Calculations on cubic ScIrCo4 intermetallic in F-43m, #216 with r2SCAN meta-GGA yield an a-axis length of 6.735 angstrom, a density ρ of 10.28 g/cm^3 and an average nearest-neighbour interatomic distance of 2.504 angstrom.
With r2SCAN meta-GGA, we obtain for GaBiS3 in P21/m a computed energy band gap of 1.25 eV.
With HSEsol, we obtain for orthorhombic TiNbPtAl3 intermetallic in Amm2, #38 a computed energy band gap of 0.00 eV.
Calculations on Mn2AsPSe8 in P-1 with rVV10 yield an enthalpy of formation of -0.21 eV atom⁻¹.
Calculations on orthorhombic IrAgCu2 intermetallic in Pmm2, #25 with GGA-PBEsol yield a bulk elastic modulus of 193 GPa.
Calculations on orthorhombic calcium mercury fluoride Ca2HgF6 in Immm, #71 with r2SCAN meta-GGA yield a computed minimum direct band gap of 3.695 eV.
With MACE-MPA-0 (machine-learned potential), we obtain for rhombohedral BaAuZn2 intermetallic in R-3m, #166 a volume of 26.0 Å³/atom.
With GGA-PBEsol, we obtain for tetragonal NbCu3 intermetallic in P4/nmm, #129 (on the lattice of NbAu3) a density of states N(E) averaged over approximately EF ± 0.2 eV of 0.743 states/eV per atom.
Calculations on orthorhombic vanadium silicide V5Si in Cmmm, #65 (at 1.5 GPa) with PBEsol+DMFT yield a maximum long-time d-shell magnetic moment in the paramagnetic phase of 0.348 μ_B, a maximum instantaneous local moment of a d shell of 1.893 μ_B and a quasi-particle mass in units of the bare band mass of 1.298.
Calculations on tetragonal silver bismuth fluoride AgBiF4 in I41/amd, #141 (+2.4% biaxial strain in the (001) plane, other dimensions held) with CAM-B3LYP yield a computed energy band gap of 8.13 eV.
With PET-OMat-S (machine-learned potential), we obtain for Co7In in Fm-3m a volume of 12.0 Å³/atom.
With DFT-LDA, we obtain for Li2ZnBr4 in P-42m a relative permittivity εr (electronic contribution, averaged over directions) of 3.377, a polarization-averaged long-wavelength refractive index of 1.838 and an extraordinary minus ordinary refractive index of -0.005.
Calculations on InGa5P3Sb3 in P3m1 (on the lattice of InGa5P3As3) with r2SCAN meta-GGA yield a density of states N(E) averaged over approximately EF ± 0.4 eV of 0.114 states/eV per atom.
With HSE06 hybrid DFT, we obtain for rhombohedral magnesium cadmium sulfide MgCd4S5 in R3m, #160 (-1.2% biaxial strain in the (11-20) plane) a lattice strain perpendicular to the (11-20) planes of 1.169 %.
Calculations on tetragonal Hf8Rh2AgAu intermetallic in I4/mmm, #139 with MACE-MPA-0 (machine-learned potential) yield a transverse wave speed cT in a polycrystalline solid of 2.030 km s⁻¹ and a Debye temperature derived from elastic moduli of 251.6 K.
Calculations on orthorhombic calcium magnesium tin oxide CaMgSn2O6 in Imm2, #44 with r2SCAN meta-GGA yield a volume of 11.9 Å³/atom.